We ran HSE06 on L21 TaFe₂Al and found that its calculated band gap is 1.84 eV. When GaB4P5 (Cm) (+2.4% biaxial strain in the (001) plane, other dimensions held) is calculated with PBEsol, the mean distance to the nearest neighbour is 2.020 Å, the shortest distance from P to its first shell of neighbours is 1.971 Å and the longest distance from P to its first shell of neighbours is 2.062 Å. When ordered HfGe₀.₅Sn₀.₅ (#156) (keeping the Pb₂GeSn lattice) is calculated with PBE, the mean distance to the nearest neighbour is 2.856 Å and the mean distance from the Hf site to its first shell of neighbours is 3.084 Å. We ran SevenNet-l3i5 (machine-learned potential) on CaHfO₂S (#123) (at 9 gigapascals) and found that its lowest optical phonon at the zone centre (negative if imaginary) is -235.9 cm⁻¹. When L12 Pd₃Fe (biaxially strained by -1.2% in the (001) plane) is calculated with MEAM (force field), the volume is 14.1 Å³ per atom. When the Ag-In-Cu-Sn compound AgInCuSn (#6) is calculated with PBE, the formation energy is 0.06 eV per atom. We ran PET-MAD-S 1.6 (machine-learned potential) on TiGeO₄ (#65) (biaxially strained by +1% in the (100) plane) and found that its energy relative to the unstrained cell is 3.436 meV/atom and its mean in-plane stress, positive in tension is 5.532 GPa. When Sr₃HfTi₂O₉ (strontium hafnium titanium oxide) (#123) (at 2.5 gigapascals) is calculated with PBEsol, the lattice constant a is 3.963 Å, the lattice constant c is 11.79 Å, the density is 6.107 g/cm³, the mean distance to the nearest neighbour is 2.111 Å, the shortest distance from O to its first shell of neighbours is 1.908 Å and the longest distance from O to its first shell of neighbours is 2.066 Å. When AlB₅N₆ (#8) (+2.4% biaxial strain parallel to (001), zero out-of-plane strain) is calculated with LDA, the energy relative to the unstrained cell is 19.79 meV/atom and the mean in-plane stress, positive in tension is 19.81 GPa. When W2N (P-31m) (+1% biaxial strain in the (0001) plane) is calculated with PBE, the strain normal to the (0001) plane is -1.297 %. When the Lu-In compound LuIn₃ (#221) (keeping the LaIn₃ lattice) is calculated with PET-OMAD-S (machine-learned potential), the lowest optical phonon at the zone centre (negative if imaginary) is 66.34 cm⁻¹. When Mn6AlGaC2 (Fm-3m) (-1.6% uniaxial strain along [111]) is calculated with PBE, the volume is 11.0 Å³ per atom.